Q: What does r²SCAN give for an O atom (bonded to 2 Ga and 2 Zn; 3.97 Å from the defect) at interstitial H (charge -1; as a hydroxyl; nearest metals Zn at 2.5 Å, Ga at 2.6 Å, Ga at 2.6 Å, Zn at 2.7 Å and In at 3.0 Å) in amorphous InGaZnO4 (remark: such values missed their lab check; a learned potential made the glass; it may ionize in a larger cell; metals trap two of the electrons, and in HSE06 such forms are almost never as stable as charge +1; includes a lasting rearrangement of the glass)?
A: The ¹⁷O NMR quadrupolar coupling parameter C_Q is -2.58 MHz and the electric field gradient asymmetry parameter is 0.49.